Formula  Symmetry  System  Method  Remark  Formation energy per atom [eV/atom]  lab value
RuZrSr2O6  P4/mmm  -  DFT (PBEsol)  not the ground state  -2.58  -
SnTiS2Se2  -  sheet  DFT (PBEsol)  -  -0.74  -
TaTi2YO8  I-4m2  -  MACE-MPA-0 (machine-learned potential)  -  -3.15  -
GaSc4YN6  P4mm  -  DFT (PBE)  doubtful: it includes the strain energy of another functional's geometry  -1.50  -
GeBi4Te7  P-3m1  -  DFT (LDA)  doubtful: it includes the strain energy of another functional's geometry  -0.17  formation enthalpy -191 kJ/mol
HfPdTe2S2  P2/m  -  AM05  doubtful: it includes the strain energy of another functional's geometry  -0.57  -
IrTiO4  Cmmm  -  DFT (PBEsol)  -  -1.94  -
TaPbO3  Pm-3m  -  DFT (LDA)  -  -2.44  -
HfPtS2Se2  Pm  -  PET-OMAD-S+D3(BJ) (machine-learned potential)  -  -0.91  -
Al10W3NbTi2  P4mm  -  PET-OMAD-S (machine-learned potential)  -  -0.21  -
ordered Hf0.25Zr0.75Se2  Cmmm  -  DFT (PBEsol)  -  -1.03  -
AlCo4Si  P-6m2  -  DFT (LDA)  doubtful: it includes the strain energy of another functional's geometry  -0.34  -
PtSnHfSe6  P3m1  -  PBE+D3(BJ)  -  -0.68  -
Sn2Pb4C3Ge3  P3m1  -  DFT (PBE)  -  0.79  -
CdSiPSb  R3m  -  DFT (PBEsol)  -  0.24  -
AlB3As4  Imm2  -  PBE+D3(BJ)  -  0.56  -
GaAl2Sb2As  P3m1  -  SevenNet-l3i5 (machine-learned potential)  -  -0.22  -
CdI2-type MgBr2  P-3m1  -  r²SCAN+D3(BJ)  -  -1.91  formation enthalpy -123.9 kcal/mol (298 K)
A15 V3Si  -  -  DFT (PBEsol)  doubtful: it includes the strain energy of another functional's geometry  -0.50  formation enthalpy -150.7 kJ/mol (cubic)
TiInAs2  P3m1  -  PET-OMat-S (machine-learned potential)  -  -0.21  -
PbSe  Cmcm  -  MACE-MPA-0 (machine-learned potential)  doubtful: it includes the strain energy of another functional's geometry  -0.51  PbSe (Fm-3m): formation enthalpy -0.5332 eV/atom (298 K)
MgCaH4  P4/mmm  -  DFT (PBE)  -  -0.37  -
CrWS4  P-6m2  -  rev-vdW-DF2  -  -0.89  -
VBaO3  P1  -  PBE+U  -  -2.88  -
rock-salt SnSe  -  -  MACE-MPA-0 (machine-learned potential)  doubtful: it includes the strain energy of another functional's geometry  -0.44  SnSe (Pnma): formation enthalpy -0.46 eV/atom (298.15 K)
MoTaSe2S2  -  two-dimensional structure  DFT (LDA)  doubtful: it includes the strain energy of another functional's geometry  -0.91  -
TiLiO2  R3m  -  DFT (LDA)  doubtful: it includes the strain energy of another functional's geometry  -2.95  -
AlB3N2Sb2  Pmm2  -  rev-vdW-DF2  -  0.32  -
ordered InSe0.75S0.25  P3m1  -  TPSS  doubtful: it includes the strain energy of another functional's geometry  -0.50  -
Ni3PtSi4  Amm2  -  DFT (PBE)  doubtful: it includes the strain energy of another functional's geometry  -0.46  -
ReWS2Se2  Pm  -  TPSS  doubtful: it includes the strain energy of another functional's geometry  -0.44  -
TiZr2TaSi8  Amm2  -  PET-OMAD-S (machine-learned potential)  -  -0.65  -